First-principles data

Crystal & Symmetry & Theory & Reflectance at 450 nm [%] & Reflectance at 550 nm [%] & Reflectance at 633 nm [%] & Reflectance at 650 nm [%] \\
\hline
cubic Li15Pd4 & I-43d, cubic & r²SCAN & 53 & 65 & 75 & 77 \\
tetragonal CaYAu2 & P4/mmm, tetragonal & r²SCAN & 33 & 41 & 64 & 66 \\